First-principles data

When a surface Ir atom (bonded to 9 Ir, and to O of the adsorbate; 0.1 Å above the adsorbate-free surface's top heavy atom; one of 2 alike) beside intact adsorbed OH on clean Ir(111) surface (at a coverage of 0.98/nm²) is calculated with r2SCAN ΔSCF on r2SCAN+rVV10 geometries, the iridium 4f7/2 electron binding energy below the Fermi level after calibration against a single experimental peak is 60.62 eV, the Ir 4f7/2 CLS relative to the substrate component is -0.19 eV, the ΔBE_initial(Ir 4f7/2) vs. substrate peak is -0.20 eV and the final-state (screening) contribution to the Ir 4f7/2 binding energy shift from the substrate line is 0.01 eV.